{"compound": "Hf1 N1 Ti1", "space_group": "Cmmm", "method": "MACE-MPA-0 (machine-learned potential)", "lowest zone-center optical phonon frequency (negative if imaginary) [cm^-1]": 63.17}
{"compound": "CoCu", "space_group": "Pmmn", "method": "MEAM (force field)", "lowest zone-center optical phonon frequency (negative if imaginary) [cm^-1]": 127.2}
{"compound": "Ni1 Pt1 V1", "space_group": "Imm2", "method": "MACE-MPA-0 (machine-learned potential)", "lowest zone-center optical phonon frequency (negative if imaginary) [cm^-1]": 123.4}
{"compound": "Al6 Co1 Cu2 Ni1", "space_group": "P3m1", "method": "EAM (force field)", "lowest zone-center optical phonon frequency (negative if imaginary) [cm^-1]": 49.80}
{"compound": "Ni1 Pd1 Se1 Te1", "space_group": "P3m1", "method": "DFT-PBE", "lowest zone-center optical phonon frequency (negative if imaginary) [cm^-1]": 76.27}
{"compound": "C3 Ta2 V1", "space_group": "Immm", "method": "MACE-MPA-0 (machine-learned potential)", "lowest zone-center optical phonon frequency (negative if imaginary) [cm^-1]": 101.1}
{"compound": "O4 Ta1 Y1", "space_group": "P2_1/c", "method": "MACE-MPA-0+D3(BJ) (machine-learned potential)", "lowest zone-center optical phonon frequency (negative if imaginary) [cm^-1]": 53.11}
{"compound": "Ge1 Si1 Sn2", "space_group": "R3m", "method": "DFT-PBEsol", "lowest zone-center optical phonon frequency (negative if imaginary) [cm^-1]": 43.04}
{"compound": "Ge1 P2 Si1", "space_group": "Cm", "method": "DFT-PBEsol", "lowest zone-center optical phonon frequency (negative if imaginary) [cm^-1]": 106.9}
{"compound": "Ca1 Ge1 Si1", "space_group": "R3m", "method": "DFT (LDA)", "lowest zone-center optical phonon frequency (negative if imaginary) [cm^-1]": 157.9}
{"compound": "C2 Nb1 Ta1", "space_group": "P-6m2", "method": "DFT-PBEsol", "lowest zone-center optical phonon frequency (negative if imaginary) [cm^-1]": 120.0}
{"compound": "Cr3 Fe4", "space_group": "C2/m", "method": "MEAM (force field)", "lowest zone-center optical phonon frequency (negative if imaginary) [cm^-1]": 168.3}
{"compound": "Al1 Mn1 Ni1 Si1", "space_group": "F-43m", "method": "MACE-MPA-0 (machine-learned potential)", "lowest zone-center optical phonon frequency (negative if imaginary) [cm^-1]": 194.7}
{"compound": "TiNbSiGe", "space_group": "Cm", "method": "PET-OMat-S (machine-learned potential)", "lowest zone-center optical phonon frequency (negative if imaginary) [cm^-1]": 77.77}
{"compound": "Al1 Bi2 Ga1", "space_group": "P3m1", "method": "DFT-r2SCAN", "lowest zone-center optical phonon frequency (negative if imaginary) [cm^-1]": 30.45}
{"compound": "Al1 Na1 S1 Se1", "space_group": "R3m", "method": "DFT (LDA)", "lowest zone-center optical phonon frequency (negative if imaginary) [cm^-1]": 134.0}
{"compound": "HfZrN2", "space_group": "P-6m2", "method": "PET-OMAD-S (machine-learned potential)", "lowest zone-center optical phonon frequency (negative if imaginary) [cm^-1]": 151.5}
{"compound": "graphite (C)", "space_group": "P63/mmc", "system": "sheet, 1 layer", "method": "r2SCAN+rVV10", "lowest zone-center optical phonon frequency (negative if imaginary) [cm^-1]": 885.9}
{"compound": "C3 Nb1 Ta2", "space_group": "P-3m1", "method": "PET-OMAD-S (machine-learned potential)", "lowest zone-center optical phonon frequency (negative if imaginary) [cm^-1]": 87.52}
{"compound": "MgTaNbO6", "space_group": "P42nm", "method": "DFT-PBE", "lowest zone-center optical phonon frequency (negative if imaginary) [cm^-1]": -55.85, "orientationally averaged electronic relative permittivity εr,∞": 5.511, "polarization-averaged long-wavelength refractive index": 2.348, "optical anisotropy Δn (ne − no)": 0.108}
{"compound": "Cd1 Sb2 Sn1", "space_group": "R3m", "method": "DFT-PBEsol", "lowest zone-center optical phonon frequency (negative if imaginary) [cm^-1]": 28.94}
{"compound": "Cu1 Ir1 Ni1 Ru1", "space_group": "Pmm2", "method": "PET-OMat-S (machine-learned potential)", "lowest zone-center optical phonon frequency (negative if imaginary) [cm^-1]": 116.2}
{"compound": "LiAuSn2", "space_group": "P-3m1", "method": "PET-OMat-S (machine-learned potential)", "lowest zone-center optical phonon frequency (negative if imaginary) [cm^-1]": 94.32}
{"compound": "Mo1 Si6 W2", "space_group": "Fmmm", "method": "SevenNet-0 (machine-learned potential)", "lowest zone-center optical phonon frequency (negative if imaginary) [cm^-1]": 78.85}
{"compound": "Al2 As1 P1", "space_group": "R3m", "method": "DFT-PBE", "lowest zone-center optical phonon frequency (negative if imaginary) [cm^-1]": 90.15}
{"compound": "Fe3 Ni2", "space_group": "C2/m", "method": "EAM (force field)", "lowest zone-center optical phonon frequency (negative if imaginary) [cm^-1]": 140.3}
{"compound": "Al1 In3 N6 Sc2", "space_group": "C2/m", "method": "PET-OMAD-S (machine-learned potential)", "lowest zone-center optical phonon frequency (negative if imaginary) [cm^-1]": 118.8}
{"compound": "Co1 Ru1", "space_group": "P2/m", "method": "MACE-MPA-0 (machine-learned potential)", "lowest zone-center optical phonon frequency (negative if imaginary) [cm^-1]": 104.2}
{"compound": "Ba1 Ge2 Zr1", "space_group": "Pmn2_1", "method": "MACE-MPA-0 (machine-learned potential)", "lowest zone-center optical phonon frequency (negative if imaginary) [cm^-1]": 65.32}
{"compound": "Co1 Ge1 Ni1 Si1", "space_group": "P2_1", "method": "SevenNet-l3i5 (machine-learned potential)", "lowest zone-center optical phonon frequency (negative if imaginary) [cm^-1]": 119.4}
{"compound": "Al2 La1 Pb2", "space_group": "P-3m1", "method": "DFT-PBE", "lowest zone-center optical phonon frequency (negative if imaginary) [cm^-1]": 44.71}
{"compound": "Al1 Br2 N2 Nb1", "space_group": "Pm", "method": "PBE+D3(BJ)", "lowest zone-center optical phonon frequency (negative if imaginary) [cm^-1]": 84.64, "orientationally averaged electronic relative permittivity εr,∞": 6.695, "polarization-averaged long-wavelength refractive index": 2.587}